First-principles data

1. Cu_2 on the α-cristobalite SiO$_2$(101) surface, surface F concentration 4.9 nm⁻², lowest-energy non-flat-lying structure: r2SCAN+rVV10 shortest Cu-Cu distance in the cluster 2.18 Å, shortest interatomic distance to O in the surface 2.09 Å, q$_B$(cluster) 0.07 e, total Hirshfeld spin moment of the cluster 0.0 μ_B, adhesion energy from a single-point free-cluster reference at the supported geometry (positive if bound) 0.66 eV
2. adsorbed Cu5 cluster on fully passivated Si(100)-(2×1) with one Si–OH and one Si–H bond per dimer and every OH on the same side of the dimer row, lowest-energy non-flat-lying structure: r2SCAN+rVV10 (remark: an atom lies within the surface) shortest Cu-Cu distance in the cluster 2.29 Å, shortest interatomic distance to H in the surface 1.65 Å, q$_B$(cluster) 0.05 e, total Hirshfeld spin moment of the cluster 0.0 μ_B, adhesion energy from a single-point free-cluster reference at the supported geometry (positive if bound) 5.61 eV